| Crystal | System | Method | Remark | Result |
|---|---|---|---|---|
| H3PO4-mediated Si–N bond cleavage in the Si(NHSiH3)2F-NHSiH3 cluster model of SiN_x in water | 3 additional explicit water molecules, 1 M etchant, associative mechanism | r2SCAN-D4/SMD//B3LYP-D4 | this method missed its lab check; the change with temperature is unreliable; ωB97M-V's Si-N barriers are far below those from measured etch rates | per-bond log10 TST rate (rate in s⁻¹) for 1 M etchant at T = 80 °C 5.9; per-bond log10 TST rate (rate in s⁻¹) for 1 M etchant at T = 160 °C 5.3 |
| the aqueous oxidation of the Si-H bond of Si(SiH3)3-H (a cluster model of silicon) by H2O2 with HF | 3 further explicit waters, etchant at 1 mol/L, its parts already together, one-step oxidation | PBE0-D3(BJ)/SMD//B3LYP-D4 | this method missed its lab check; the change with temperature is unreliable; B3LYP-D4 and ωB97M-V disagree, so the saddle may be misplaced | log₁₀(k_TST/s⁻¹) per bond (80 °C, [preassociated etchant] = 1 M) -7.8 |
| aqueous cleavage of the Si-O bond of Si(OH)3-OAs(OH)2 (a cluster model of arsenic-doped oxide) by acid hydrolysis with H3O⁺ | 3 additional explicit water molecules, 1 M etchant, associative mechanism | r2SCAN-D4/SMD//B3LYP-D4 | this method missed its lab check; the change with temperature is unreliable; probably too high, as the hydronium must stay beside the bond | per-bond log10 TST rate (rate in s⁻¹) for 1 M etchant at T = 80 °C 0.5; per-bond log10 TST rate (rate in s⁻¹) for 1 M etchant at T = 160 °C 0.9 |
| the aqueous cleavage of the Si-O bond of Si(OSiH3)2(CH3)-OSiH3 (a cluster model of a low-k organosilicate) by HF with H3PO4 | 3 further explicit waters, etchant at 1 mol/L, its parts already together, associative path | LC-ωPBE-D3(BJ)/SMD//B3LYP-D4 | this method missed its lab check; the change with temperature is unreliable | log₁₀(k_TST/s⁻¹) per bond (80 °C, [preassociated etchant] = 1 M) 0.0; log₁₀(k_TST/s⁻¹) per bond (160 °C, [preassociated etchant] = 1 M) 0.4 |
| HCl-mediated Si–N bond cleavage in the Si(NHSiH3)2(OH)-NHSiH3 cluster model of SiN_x in water | 3 additional explicit water molecules, 1 M preassociated etchant, associative pathway | r2SCAN-D4/SMD//B3LYP-D4 | this method missed its lab check; the change with temperature is unreliable; ωB97M-V's Si-N barriers are far below those from measured etch rates | log₁₀(k_TST/s⁻¹) per bond (80 °C, [preassociated etchant] = 1 M) 3.8 |
| cleavage of the Si–O bond in Si(OH)3-OH by aqueous HF | 1 further explicit water, etchant at 1 mol/L, associative path | r2SCAN-D4/SMD//B3LYP-D4 | this method missed its lab check; the change with temperature is unreliable | per-bond log10 TST rate (rate in s⁻¹) for 1 M etchant at T = 80 °C 1.1 |
| the aqueous cleavage of the Si-O bond of Si(OH)2F-OSiH3 (a cluster model of SiO2) by acid hydrolysis with H3O⁺ | 1 further explicit water, etchant at 1 mol/L, associative path | LC-ωPBE-D3(BJ)/SMD//B3LYP-D4 | this method missed its lab check; the change with temperature is unreliable; a structure keeps a stray imaginary mode; with so few waters the separated reactants lie too high, so the etchant seems too reactive | per-bond log10 TST rate (rate in s⁻¹) for 1 M etchant at T = 80 °C -0.9; per-bond log10 TST rate (rate in s⁻¹) for 1 M etchant at T = 160 °C 0.2 |
| Si–O bond-breaking reaction of the SiO2 model cluster Si(OSiH3)F2-OSiH3 with HF and HCl in water | 3 additional explicit water molecules, 1 M preassociated etchant, associative pathway | PBE0-D3(BJ)/SMD//B3LYP-D4 | this method missed its lab check; the change with temperature is unreliable | log₁₀(k_TST/s⁻¹) per bond (80 °C, [preassociated etchant] = 1 M) 3.1 |
| Si–O bond cleavage in Si(OH)F2-OSiH3 (a cluster model of SiO2) by HF in aqueous solution | 3 additional explicit water molecules, 1 M etchant, associative mechanism | DLPNO-CCSD(T)/CBS//B3LYP-D4 plus ωB97M-V/SMD solvation | this method missed its lab check; the change with temperature is unreliable | per-bond log10 TST rate (rate in s⁻¹) for 1 M etchant at T = 80 °C 4.6 |
| the aqueous oxidation of the Si-Si bond of SiHF2-SiH3 (a cluster model of silicon) by HO2⁻ | 3 further explicit waters, etchant at 1 mol/L, multistep oxidation | PBE0-D3(BJ)/SMD//B3LYP-D4 | this method missed its lab check; the change with temperature is unreliable; another path, with a much lower barrier, may be taken instead | per-bond log10 TST rate (rate in s⁻¹) for 1 M etchant at T = 80 °C 7.5 |
| HF-induced splitting of Si(OH)2F-OSi(OH)3 (SiO2 model cluster) at its Si–O bond with H3O⁺ as co-reactant under aqueous conditions | 3 additional explicit water molecules, 1 M preassociated etchant, associative pathway | r2SCAN-D4/SMD//B3LYP-D4 | this method missed its lab check; the change with temperature is unreliable | log₁₀(k_TST/s⁻¹) per bond (80 °C, [preassociated etchant] = 1 M) 5.9 |
| SiH2(GeH3)-H + OH⁻ (aqueous Si-H cleavage, SiGe cluster model) | 3 additional explicit water molecules, 1 M etchant, associative mechanism | PBE0-D3(BJ)/SMD//B3LYP-D4 | this method missed its lab check; the change with temperature is unreliable | per-bond log10 TST rate (rate in s⁻¹) for 1 M etchant at T = 80 °C 1.6 |
| the aqueous cleavage of the Si-C bond of Si(OH)3-C≡CH (a cluster model of a low-k film, as made or after a plasma) by water | 3 further explicit waters, in pure water, associative path | DLPNO-CCSD(T)/CBS//B3LYP-D4 plus ωB97M-V/SMD solvation | this method missed its lab check; the change with temperature is unreliable | decadic logarithm of the Eyring–Polanyi rate per bond in s⁻¹ at 80 °C in neat water -6.1; decadic logarithm of the Eyring–Polanyi rate per bond in s⁻¹ at 160 °C in neat water -4.3 |
| aqueous cleavage of the Si-O bond of SiF2-O in the ring SiF2O(SiH2O)2 (a cluster model of strained SiO2) by HF with H3O⁺ | 3 additional explicit water molecules, 1 M preassociated etchant, associative pathway | PBE0-D3(BJ)/SMD//B3LYP-D4 | this method missed its lab check; the change with temperature is unreliable | log₁₀(k_TST/s⁻¹) per bond (80 °C, [preassociated etchant] = 1 M) 1.3 |
| H2SO4-mediated Si–N bond cleavage in the Si(NH2)2F-NHSiH3 cluster model of SiN_x in water | 3 additional explicit water molecules, 1 M preassociated etchant, associative pathway | PBE0-D3(BJ)/SMD//B3LYP-D4 | this method missed its lab check; the change with temperature is unreliable; probably overstates the barrier, as another protonated group would leave first; ωB97M-V's Si-N barriers are far below those from measured etch rates | log₁₀(k_TST/s⁻¹) per bond (80 °C, [preassociated etchant] = 1 M) 7.4; log₁₀(k_TST/s⁻¹) per bond (160 °C, [preassociated etchant] = 1 M) 8.7 |
| aqueous Si(GeH3)2F-GeH3 + OH⁻ reaction (Si–Ge cleavage, SiGe cluster model) | 3 additional explicit water molecules, 1 M etchant, associative mechanism | PBE0-D3(BJ)/SMD//B3LYP-D4 | this method missed its lab check; the change with temperature is unreliable; ωB97M-V's barriers for Ge and SiGe are far above those from measured etch rates | per-bond log10 TST rate (rate in s⁻¹) for 1 M etchant at T = 80 °C 5.8 |